Computed values

## TaC in Fm-3m, interstitial H, most stable site, H next to 1 C
r2SCAN results
shortest hydrogen-carbon distance: 1.13 Å
separation of the hydrogen atom from the closest ideal H-neighboring carbon lattice site: 1.07 Å

## tungsten carbide in P-6m2, #187, hydrogen trapped by the tungsten vacancy, H in 1-fold C coordination
r2SCAN results
shortest hydrogen-carbon distance: 1.15 Å
distance from H to the nearest occupied ideal C lattice site: 1.07 Å
H displacement from the center of the nearest W vacancy: 1.2 Å